Task: estimate the r2SCAN+rVV10 result for orthorhombic YCuAu2 [Pmmn, no. 59].
Answer: bulk modulus 111 GPa

Task: estimate the DFT (r2SCAN) result for Hf2FeC2 [I4/mmm].
Answer: bulk modulus 197 GPa

Task: estimate the r2SCAN+rVV10 result for orthorhombic germanium(II) telluride (GeTe) [Cmcm, no. 63].
Answer: bulk modulus 27 GPa
Experiment gives GeTe (R3m) a bulk modulus of 49.9 GPa.

Task: estimate the r2SCAN+rVV10 result for tetragonal CdAl2GeAs4 [I-42m, no. 121].
Answer: bulk modulus 71 GPa

Task: estimate the r2SCAN+rVV10 result for cubic ZrSb [Fm-3m, no. 225].
Answer: bulk modulus 100 GPa

Q: What does r2SCAN+rVV10 give for Bi2Zn2Mn3In4Te8 [Pmm2]?
A: The bulk modulus is 35 GPa.

Task: estimate the DFT (r2SCAN) result for monoclinic ScAl3B4O12 [C2, no. 5].
Answer: bulk modulus 239 GPa

Task: estimate the DFT (r2SCAN) result for hexagonal Ti12MnAl3 [P-6m2, no. 187].
Answer: bulk modulus 114 GPa

Q: What does r2SCAN+U give for Be4NiO5 [Pmn21]?
A: The bulk modulus is 215 GPa.

Q: What does DFT (r2SCAN) give for cubic FrRaHgSb [F-43m, no. 216]?
A: The bulk modulus is 20 GPa.

Task: estimate the DFT (r2SCAN) result for orthorhombic Sc3Ga2 [Immm, no. 71].
Answer: bulk modulus 75 GPa

Task: estimate the DFT (r2SCAN) result for rhombohedral Hf4Ta5W10 [R3m, no. 160].
Answer: bulk modulus 231 GPa